| Crystal | Symmetry | Case | Method | Result |
|---|---|---|---|---|
| Cu2CdSiSe2Te2 | C2, no. 5 | uniaxial strain ∥ [001]: -3% | HSE06 | theoretical smallest direct gap 1.403 eV; energy relative to the unstrained cell 3.123 meV/atom; uniaxial stress, positive in tension -1.228 GPa |
| NiIr2Se4 | C2/m | -2.4% uniaxial strain along [001], other dimensions held | r2SCAN | mean distance to the nearest neighbour 2.469 Å; shortest distance from Ir to its first shell of neighbours 2.456 Å; longest distance from Ir to its first shell of neighbours 2.792 Å |
| WIr2Ga | P4/mmm, no. 123 | - | vdW-DF3-opt1 | density of states within about 0.2 eV of the Fermi level 0.370 states/eV per atom; mean Fermi velocity 6.549 10⁵ m/s |
| Ca3Zn3Cd | Imm2, no. 44 | - | PET-OMAD-S (machine-learned potential) | energy of formation -0.24 eV/atom |
| NbCo5 | Cmmm, no. 65 | ferromagnetic configuration | r2SCAN | net moment 1.07 μB/atom |
| Ti2NbVSi4 | Pmmm, no. 47 | - | PBEsol | theoretical band gap 0.00 eV |
| ordered Hg0.4Zn0.6Se0.6Te0.4 | Cm, no. 8 | - | HSE06 | theoretical band gap 0.83 eV |
| SrBi2TiO6 | R3, no. 146 | at 12 GPa | TPSSh | theoretical smallest direct gap 3.662 eV |